## SrScB$_4$C$_4$ (No. 83)
PET-OMAD-S (machine-learned potential) results
arithmetic mean of the Voigt and Reuss shear moduli: 102.5 GPa
aggregate Young's modulus Y (VRH): 252.8 GPa
elastic constant C$_{11}$: 470.7 GPa
elastic constant C$_{12}$: 203.4 GPa
elastic constant C$_{13}$: 34.70 GPa
elastic constant C$_{33}$: 177.0 GPa